According to HSE06-D3(BJ)//r2SCAN+rVV10 with a CCSD(T) cluster correction, the etch step (*O)3SiF + SF4(g) → (*O)2SiF2 + *OSF3 (SF4 breaking the Si-O back bond) on α-cristobalite SiO2(101) surface with 4.9 single silanols/nm² (lateral cell size: 1.63 nm²) (remark: not checked against measurements) has an energy of adsorption before reaction (negative = favourable) of -0.52 eV and a product energy relative to the separated reactants of 0.57 eV.
According to ωB97M-V//r2SCAN+rVV10, the reaction Ge2H6(g) → GeH3* + GeH3* (dissociative adsorption) at the two atoms of one dimer (bare Si and bare Si) on otherwise hydrogen-covered Si0.5Ge0.5(001)-(2×1) surface (2.46 nm² simulation cell) (remark: not checked against measurements; one random arrangement of the alloy) has a ΔE_ads before reaction (negative if bound) of -0.63 eV and a reaction energy from separated reactants to product of -2.77 eV.